Calculated properties

Compound & Symmetry & Method & Result \\
\hline
hexagonal In$_{3}$Ca$_{5}$ & P$\bar{6}$2m, #189 & r2SCAN & mean Bader basin volume V$_{Bader}$ of Ca 17.4 Å³; mean Bader basin volume V$_{Bader}$ of In 51.4 Å³ \\
triclinic Y$_{2}$CoS$_{2}$O$_{14}$Te$_{2}$ & P$\bar{1}$, #2 & r2SCAN+U & mean Bader basin volume V$_{Bader}$ of Y 12.3 Å³; mean Bader basin volume V$_{Bader}$ of Co 8.8 Å³; mean Bader basin volume V$_{Bader}$ of Te 19.2 Å³; mean Bader basin volume V$_{Bader}$ of S 3.5 Å³; mean Bader basin volume V$_{Bader}$ of O 14.8 Å³ \\
tetragonal Mg$_{3}$As$_{2}$ & P4$_{2}$/nmc, #137 & r2SCAN & mean Bader basin volume V$_{Bader}$ of Mg 7.1 Å³; mean Bader basin volume V$_{Bader}$ of As 48.6 Å³ \\
hexagonal Ba$_{12}$Cl$_{5}$F$_{19}$ & P$\bar{6}$2m, #189 & r2SCAN & mean Bader basin volume V$_{Bader}$ of Ba 23.8 Å³; mean Bader basin volume V$_{Bader}$ of Cl 31.4 Å³; mean Bader basin volume V$_{Bader}$ of F 15.2 Å³ \\
Na2Cu4S3 & C2/m & r2SCAN & mean Bader basin volume V$_{Bader}$ of Na 9.1 Å³; mean Bader basin volume V$_{Bader}$ of Cu 12.7 Å³; mean Bader basin volume V$_{Bader}$ of S 26.0 Å³ \\
monoclinic VHf$_{2}$S$_{4}$ & C2/m, #12 & r2SCAN & mean Bader basin volume V$_{Bader}$ of Hf 12.8 Å³; mean Bader basin volume V$_{Bader}$ of V 10.7 Å³; mean Bader basin volume V$_{Bader}$ of S 23.6 Å³ \\
orthorhombic PtIrSr$_{6}$ & Amm2, #38 & r2SCAN+rVV10 & mean Bader basin volume V$_{Bader}$ of Sr 31.6 Å³; mean Bader basin volume V$_{Bader}$ of Ir 52.4 Å³; mean Bader basin volume V$_{Bader}$ of Pt 50.9 Å³ \\
tetragonal NbLaNaKO$_{5}$ & P4/nmm, #129 & r2SCAN & mean Bader basin volume V$_{Bader}$ of K 20.4 Å³; mean Bader basin volume V$_{Bader}$ of Na 8.3 Å³; mean Bader basin volume V$_{Bader}$ of La 17.9 Å³; mean Bader basin volume V$_{Bader}$ of Nb 10.4 Å³; mean Bader basin volume V$_{Bader}$ of O 16.4 Å³ \\